Within PBEsol on HSE06 geometries, the Ta_Hf–N_O pair in ordered Hf0.5Zr0.5O2 [Pc] (polar orthorhombic phase, Hf and Zr in alternate (001) planes, charge +1, spin 1/2, on the O site with 2 Hf and 1 Zr at a mean 2.11 Å, about C1 symmetry, nucleus: O with 2 Zr at 2.03 to 2.15 Å and 1 Hf at 2.14 Å, 2.86 Å from the atom with the most spin) (remark: this charge is never the stable one) is found to have an isotropic hyperfine interaction with the oxygen-17 nucleus of -6.10 MHz, a ¹⁷O dipolar hyperfine coupling T (A∥ = a_iso + 2T) of -3.85 MHz, a ¹⁷O nuclear quadrupole coupling e²Qq/h of 1.62 MHz and a spin-up minus spin-down electron count in the atom's Voronoi cell of 0.023 electrons.